attack of two HF molecules in water that cleaves the W–O bond of WO₂(OH)-OWO₂OH (a molecular model of WO₃), 3 additional explicit water molecules, 1 M preassociated etchant, incoming ligand binds to the metal first; ωB97M-V/C-PCM//B3LYP-D4 (remark: this method missed its lab check; includes the metal's uptake of water; the metal may hold too few waters; forms with a further bridge, which can be much lower, were left out); Gibbs energy of the reactant complex relative to the separated reactants (25 °C): -31.9 kJ/mol; Gibbs energy of the first transition state relative to the separated reactants (W-F forms and H transfer, 25 °C): -40.0 kJ/mol; Gibbs energy of the first intermediate relative to the separated reactants (with the bond whole and a new group other than water on the metal, 25 °C): -99.8 kJ/mol; Gibbs energy of the second transition state relative to the separated reactants (H transfer, 25 °C): -50.7 kJ/mol; Gibbs energy of the second intermediate relative to the separated reactants (with the bond whole and a new group other than water on the metal, 25 °C): -60.4 kJ/mol; Gibbs energy of the third transition state relative to the separated reactants (W-O breaks, 25 °C): -34.7 kJ/mol
breaking of the Si–N bond of SiF₂-NH by a water molecule with the aid of H₃PO₄ in aqueous medium (silicon nitride modeled as the ring cluster SiF₂NH(SiH₂NH)), 3 added explicit waters, c(etchant) = 1 mol/L, along the associative path; LC-ωPBE-D3(BJ)/SMD//B3LYP-D4 (remark: this method missed its lab check); Gibbs energy of the reactant complex relative to the separated reactants (25 °C): 23.4 kJ/mol; Gibbs energy of the first transition state relative to the separated reactants (Si-O forms, 25 °C): 30.6 kJ/mol; Gibbs energy of the first intermediate relative to the separated reactants (adduct, 25 °C): 18.3 kJ/mol; Gibbs energy of the second transition state relative to the separated reactants (3 H transfers, 25 °C): 27.9 kJ/mol; Gibbs energy of the second intermediate relative to the separated reactants (adduct, 25 °C): -69.5 kJ/mol; Gibbs energy of the third transition state relative to the separated reactants (Si-O forms, 25 °C): -29.9 kJ/mol
the aqueous cleavage of the Al-N bond of AlF2(H2O)-NHAl(OH)2(H2O) (a cluster model of AlN) by H2O2 (keeping its O-O bond), 3 further explicit waters, etchant at 1 mol/L, a path on which the metal first binds the new group; r2SCAN-D4/SMD//B3LYP-D4 (remark: this method missed its lab check; includes the metal's uptake of water; the metal may hold too few waters; forms with a further bridge, which can be much lower, were left out); Gibbs energy of the reactant complex relative to the separated reactants (25 °C): -29.8 kJ/mol; Gibbs energy of the first transition state relative to the separated reactants (Al-O forms, 25 °C): 1.3 kJ/mol; Gibbs energy of the intermediate relative to the separated reactants (with the bond whole and a new group other than water on the metal, 25 °C): -21.5 kJ/mol; Gibbs energy of the second transition state relative to the separated reactants (Al-N breaks and H transfer, 25 °C): 29.0 kJ/mol; Gibbs energy of the product complex relative to the separated reactants (25 °C): -64.8 kJ/mol
hydrolysis of the Ge-H bond of Ge(GeH₃)(SiH₃)₂-H (SiGe cluster model) in water, adduct-free direct route in pure H₂O, 3 explicit waters in addition to the reactants; LC-ωPBE-D3(BJ)/SMD//B3LYP-D4 (remark: this method missed its lab check); Gibbs energy of the reactant complex relative to the separated reactants (25 °C): 19.6 kJ/mol; Gibbs energy of the transition state relative to the separated reactants (Ge-O forms, Ge-H breaks and H transfer, 25 °C): 197.0 kJ/mol; Gibbs energy of the product complex relative to the separated reactants (25 °C): 31.5 kJ/mol
reaction of H₃PO₄ with Sn(OH)F₂–OSn(OH)₃ (model compound for SnO₂) that cleaves the Sn–O linkage in aqueous solution, with 3 extra explicit water molecules and 1 M etchant, route where the new group first attaches to the metal; PBE0-D3(BJ)/SMD//B3LYP-D4 (remark: this method missed its lab check; includes the metal's uptake of water; the metal may hold too few waters; forms with a further bridge, which can be much lower, were left out); Gibbs energy of the reactant complex relative to the separated reactants (25 °C): -111.2 kJ/mol; Gibbs energy of the first transition state relative to the separated reactants (Sn-O forms, 25 °C): -93.5 kJ/mol; Gibbs energy of the intermediate relative to the separated reactants (with the bond whole and a new group other than water on the metal, 25 °C): -137.5 kJ/mol; Gibbs energy of the product complex relative to the separated reactants (25 °C): -123.7 kJ/mol
the aqueous cleavage of the Zr-O bond of Zr(OH)3-OZr(OH)3 (a cluster model of ZrO2) by HF2⁻, 4 further explicit waters, etchant at 1 mol/L, a path on which the metal first binds the new group; r2SCAN-D4/SMD//B3LYP-D4 (remark: this method missed its lab check; includes the metal's uptake of water; the metal may hold too few waters; forms with a further bridge, which can be much lower, were left out); Gibbs energy of the reactant complex relative to the separated reactants (25 °C): -87.0 kJ/mol; Gibbs energy of the first transition state relative to the separated reactants (Zr-F forms, 25 °C): -62.7 kJ/mol; Gibbs energy of the first intermediate relative to the separated reactants (with the bond whole and a new group other than water on the metal, 25 °C): -121.4 kJ/mol; Gibbs energy of the second transition state relative to the separated reactants (Zr-F forms and Zr-O breaks, 25 °C): -95.9 kJ/mol; Gibbs energy of the second intermediate relative to the separated reactants (with the bond whole and a new group other than water on the metal, 25 °C): -147.0 kJ/mol; Gibbs energy of the third transition state relative to the separated reactants (Zr-O forms and Zr-O breaks, 25 °C): -98.4 kJ/mol
aqueous cleavage of the Zn-O bond of Zn(OH)(H2O)2-OIn(OH)2(H2O) (a cluster model of an oxide of In, Ga, Zn or Sn, such as IGZO or ITO) by water, hydrolytic cleavage in neat water with 3 additional explicit waters; LC-ωPBE-D3(BJ)/SMD//B3LYP-D4 (remark: this method missed its lab check; includes the metal's uptake of water; the metal may hold too few waters; forms with a further bridge, which can be much lower, were left out); Gibbs energy of the reactant complex relative to the separated reactants (25 °C): -14.4 kJ/mol; Gibbs energy of the transition state relative to the separated reactants (Zn-O breaks, 25 °C): 28.9 kJ/mol; Gibbs energy of the product complex relative to the separated reactants (25 °C): 5.7 kJ/mol
aqueous cleavage of the Si-O bond of SiF-O at a corner of the cube Si8O12, whose other corners bear H (a cluster model of SiO2) by HF, 3 added explicit waters, c(etchant) = 1 mol/L, along the associative path; ωB97M-V/C-PCM//B3LYP-D4 (remark: this method missed its lab check); Gibbs energy of the reactant complex relative to the separated reactants (25 °C): 35.6 kJ/mol; Gibbs energy of the first transition state relative to the separated reactants (Si-F forms and 2 H transfers, 25 °C): 77.7 kJ/mol; Gibbs energy of the first intermediate relative to the separated reactants (adduct, 25 °C): 57.1 kJ/mol; Gibbs energy of the second transition state relative to the separated reactants (H transfer, 25 °C): 56.5 kJ/mol; Gibbs energy of the second intermediate relative to the separated reactants (adduct, 25 °C): 54.5 kJ/mol; Gibbs energy of the third transition state relative to the separated reactants (Si-O breaks, 25 °C): 55.7 kJ/mol
breaking of the Si-Ge bond in a cluster model of SiGe, Si(GeH₃)(OH)₂-GeH₃, on reaction with HF₂⁻ in the aqueous phase, 6 added explicit waters, c(etchant) = 1 mol/L, along the associative path; r2SCAN-D4/SMD//B3LYP-D4 (remark: this method missed its lab check); Gibbs energy of the reactant complex relative to the separated reactants (25 °C): 10.4 kJ/mol; Gibbs energy of the first transition state relative to the separated reactants (Si-F forms, 25 °C): 47.7 kJ/mol; Gibbs energy of the first intermediate relative to the separated reactants (adduct, 25 °C): 26.3 kJ/mol; Gibbs energy of the second transition state relative to the separated reactants (Si-Ge breaks, 25 °C): 38.3 kJ/mol; Gibbs energy of the second intermediate relative to the separated reactants (with the bond broken and a new group on the center, 25 °C): 10.3 kJ/mol; Gibbs energy of the third transition state relative to the separated reactants (H transfer, 25 °C): 8.5 kJ/mol
aqueous-phase Ge–H bond breaking by the NH₂O⁻ ion in Ge(GeH₃)₃-H (a molecular model of germanium), 3 additional explicit water molecules, 1 M etchant, direct pathway without adduct formation; ωB97M-V/C-PCM//B3LYP-D4 (remark: this method missed its lab check); Gibbs energy of the reactant complex relative to the separated reactants (25 °C): 37.1 kJ/mol; Gibbs energy of the transition state relative to the separated reactants (Ge-O forms, Ge-H breaks and H transfer, 25 °C): 124.0 kJ/mol; Gibbs energy of the product complex relative to the separated reactants (25 °C): 31.2 kJ/mol
the aqueous cleavage of the Si-O bond of Si(OH)2F-OSi(OH)3 (a cluster model of SiO2) by F⁻, 2 further explicit waters, etchant at 1 mol/L, associative path; r2SCAN-D4/SMD//B3LYP-D4 (remark: this method missed its lab check); Gibbs energy of the reactant complex relative to the separated reactants (25 °C): -33.2 kJ/mol; Gibbs energy of the first transition state relative to the separated reactants (Si-F forms, 25 °C): -12.5 kJ/mol; Gibbs energy of the intermediate relative to the separated reactants (adduct, 25 °C): -30.9 kJ/mol; Gibbs energy of the second transition state relative to the separated reactants (Si-O breaks, 25 °C): 27.0 kJ/mol; Gibbs energy of the product complex relative to the separated reactants (25 °C): -24.4 kJ/mol
water-induced Al–P bond scission in aqueous AlCl₂(H₂O)-PH₂ (a molecular model of AlP), hydrolytic cleavage in neat water with 3 additional explicit waters; PBE0-D3(BJ)/SMD//B3LYP-D4 (remark: this method missed its lab check; includes the metal's uptake of water; the metal may hold too few waters); Gibbs energy of the reactant complex relative to the separated reactants (25 °C): -17.1 kJ/mol; Gibbs energy of the first transition state relative to the separated reactants (H transfer, 25 °C): 12.0 kJ/mol; Gibbs energy of the intermediate relative to the separated reactants (with the bond whole and no new group other than water on the metal, 25 °C): -51.9 kJ/mol; Gibbs energy of the second transition state relative to the separated reactants (Al-P breaks, 25 °C): -54.8 kJ/mol; Gibbs energy of the product complex relative to the separated reactants (25 °C): -83.4 kJ/mol
Zr(OH)F₂–OZr(OH)₃ + H₃O⁺(aq) (Zr–O acid hydrolysis, ZrO₂ cluster model), 3 additional explicit water molecules, 1 M etchant, hydrolysis; ωB97M-V/SMD//B3LYP-D4 (remark: this method missed its lab check; includes the metal's uptake of water; the metal may hold too few waters; forms with a further bridge, which can be much lower, were left out); Gibbs energy of the reactant complex relative to the separated reactants (25 °C): -123.3 kJ/mol; Gibbs energy of the transition state relative to the separated reactants (Zr-O breaks, 25 °C): -66.1 kJ/mol; Gibbs energy of the product complex relative to the separated reactants (25 °C): -87.5 kJ/mol
the aqueous cleavage of the Ge-Ge bond of Ge(OH)3-GeH3 (a cluster model of germanium) by acid hydrolysis with H3O⁺, 3 further explicit waters, etchant at 1 mol/L, associative path; PBE0-D3(BJ)/SMD//B3LYP-D4 (remark: this method missed its lab check; probably too high, as the hydronium must stay beside the bond); Gibbs energy of the reactant complex relative to the separated reactants (25 °C): 13.6 kJ/mol; Gibbs energy of the first transition state relative to the separated reactants (Ge-O forms and H transfer, 25 °C): 42.8 kJ/mol; Gibbs energy of the first intermediate relative to the separated reactants (adduct, 25 °C): 46.5 kJ/mol; Gibbs energy of the second transition state relative to the separated reactants (Ge-Ge breaks and 2 H transfers, 25 °C): 201.0 kJ/mol; Gibbs energy of the second intermediate relative to the separated reactants (with the bond broken and a new group on the center, 25 °C): 197.8 kJ/mol; Gibbs energy of the product complex relative to the separated reactants (25 °C): 47.0 kJ/mol
the aqueous cleavage of the Si-N bond of Si(SiH3)3-NHSiH3 (a cluster model of silicon-rich nitride) by water, 3 further explicit waters, in pure water, associative path; ωB97M-V/C-PCM//B3LYP-D4 (remark: this method missed its lab check); Gibbs energy of the reactant complex relative to the separated reactants (25 °C): 29.3 kJ/mol; Gibbs energy of the intermediate relative to the separated reactants (adduct, 25 °C): 112.0 kJ/mol; Gibbs energy of the product complex relative to the separated reactants (25 °C): 3.9 kJ/mol
oxidation in aqueous solution of the Si-Si bond in SiH₂-Si on an edge of a ten-silicon-atom cage capped with H, mimicking a (100) face, by H₂O₂ together with HF, one-step oxidation by 1 molar preassociated etchant with 3 added explicit waters; ωB97M-V/SMD//B3LYP-D4 (remark: this method missed its lab check); Gibbs energy of the reactant complex relative to the separated reactants (25 °C): 27.1 kJ/mol; Gibbs energy of the transition state relative to the separated reactants (2 Si-O bonds form, Si-Si breaks, O-O breaks and 4 H transfers, 25 °C): 123.5 kJ/mol; Gibbs energy of the product complex relative to the separated reactants (25 °C): -443.6 kJ/mol